Calculated properties

DFT-PBEsol run on monoclinic VFe2Ni2 (space group No. 12) (remark: not the ground state; doubtful) finished: Ni–neighbour distance averaged over the 12 closest atoms = 2.488 Å
DFT-r2SCAN run on monoclinic Mo4Rh2CoNi (space group No. 11), 2/2 superlattice finished: Ni–neighbour distance averaged over the 12 closest atoms = 2.686 Å, Co–neighbour distance averaged over the 12 closest atoms = 2.675 Å
DFT-r2SCAN run on orthorhombic Ir2Co3Ni3 (space group No. 25), 1/1 superlattice finished: Ni–neighbour distance averaged over the 12 closest atoms = 2.556 Å
DFT-r2SCAN run on TaNi2 (space group I4/mmm) (remark: doubtful: the result may have an error that comes from the set-up or the analysis) finished: Ni–neighbour distance averaged over the 12 closest atoms = 2.680 Å
DFT-PBEsol run on orthorhombic FeNiPd3Au (space group No. 47), 1/1 superlattice finished: Ni–neighbour distance averaged over the 12 closest atoms = 2.679 Å
DFT-r2SCAN run on orthorhombic Mn2Cu5Ni5 (space group No. 26), 2/2 superlattice finished: Ni–neighbour distance averaged over the 12 closest atoms = 2.521 Å